Calculated properties

B/Ru(0001) (single adatom) / r2SCAN+rVV10 (remark: the program warned about an electronic state) / energy in the hcp hollow less that in the fcc hollow -0.408 eV